Calculated properties

cubic AsBr6Cs2Hg (Fm-3m), element: Hg
functional: r²SCAN
avg. screening shift (Hg 4f7/2): -0.17 eV